Simulation summary

low-density amorphous InGaZnO₄ (4.75 g/cm³), O atom (bonded to 2 In and 1 Ga; 2.95 Å from the defect) at interstitial H (charge -1; as a hydroxyl; nearest metals Zn at 2.4 Å, In at 2.7 Å, In at 2.8 Å, Zn at 2.9 Å and In at 2.9 Å) / r²SCAN (remark: such values missed their lab check; a learned potential made the glass; metals trap two of the electrons, and in HSE06 such forms are almost never as stable as charge +1; includes a lasting rearrangement of the glass) / quadrupole coupling C_Q of ¹⁷O 5.19 MHz / field-gradient asymmetry η 0.77